{"formula": "AlN(10-10), with one NH2 on each top Al and one H on each top N", "case": "reaction N-H* + AlMe3 → N-AlMe2* + CH4 (first ligand exchange), 0.93 nm² cell", "xc": "r2SCAN+rVV10", "remark": "other bonds change too", "d(H–C) at the TS (bond formed) [Å]": 1.44, "d(Al–N) at the TS (bond formed) [Å]": 1.86, "transition-state interatomic distance of the N–H bond broken in the reaction [Å]": 1.32, "transition-state interatomic distance of the Al–C bond broken in the reaction [Å]": 2.16, "lower limit of the transition-state imaginary frequency [cm^-1]": 1123}
{"formula": "mixed-dimer (2×4) reconstruction of otherwise bare GaP(001)", "case": "reaction PH3(g) + CH3* → PH2* + CH4(g) (exchange with a surface group; the molecule's H atom bonds to the surface group's C atom, and the rest of the molecule stays on the surface) at a surface Ga atom, neighbouring P site occupied by H, cell area 2.36 nm²", "xc": "r2SCAN+rVV10", "d(H–C) at the TS (bond formed) [Å]": 1.47, "transition-state interatomic distance of the P–H bond broken in the reaction [Å]": 1.76, "transition-state interatomic distance of the Ga–C bond broken in the reaction [Å]": 2.21, "lower limit of the transition-state imaginary frequency [cm^-1]": 1280}
{"formula": "methylated amorphous SiO2 (a model of SiOCH), with 2.8 Si-CH3 and 1.4 OH per nm²", "case": "reaction O-H* + hexyne → O-(hexyne·H)* (hexyne = 3-hexyne), 1.45 nm² cell", "xc": "r2SCAN+rVV10", "remark": "one patch of a glass that a learned potential made; the slab may have a lower form", "dTS(H–C) of the bond formed in the reaction [Å]": 1.19, "dTS(C–O) of the bond formed in the reaction [Å]": 2.29, "O–H separation at the saddle point for the bond that breaks [Å]": 1.59, "TS imaginary frequency (lower bound) [cm^-1]": 930, "zero-point energy correction to the transition-state energy relative to the separated reactants [eV]": -0.08}
{"formula": "hydroxylated rutile SnO2(110) at terminal and bridging OH coverages of 4.7 and 4.7 per nm²", "case": "reaction O-H* + InEt3 → O-InEt2* + C2H6 (first ligand exchange), 1.29 nm² surface cell", "xc": "r2SCAN+rVV10", "remark": "other bonds change too; sensitive to the slab's thickness", "d(H–C) at the TS (bond formed) [Å]": 1.49, "d(In–O) at the TS (bond formed) [Å]": 2.21, "transition-state interatomic distance of the O–H bond broken in the reaction [Å]": 1.17, "transition-state interatomic distance of the In–C bond broken in the reaction [Å]": 2.36, "lower limit of the transition-state imaginary frequency [cm^-1]": 864}